Calculated properties

r2SCAN run on monoclinic MoO6Y2(42-1) surface finished: ionization potential = 6.52 eV
r2SCAN run on Y2Fe2Ga2C in C2/m finished: bulk modulus = 97 GPa